Calculated properties

| compound | space group | case | theory | r_min(F–Dy), charge state q = +1 [angstrom] | F displacement from the ideal lattice site, charge state +1 [angstrom] | r_min(F–Dy), charge state q = 0 [angstrom] | F displacement from the ideal lattice site, charge state 0 [angstrom] |
|---|---|---|---|---|---|---|---|
| Dy2O3 | Ia-3 | F on O's site | hybrid DFT (HSE06) | 2.34 | 0.05 | 2.33 | 0.07 |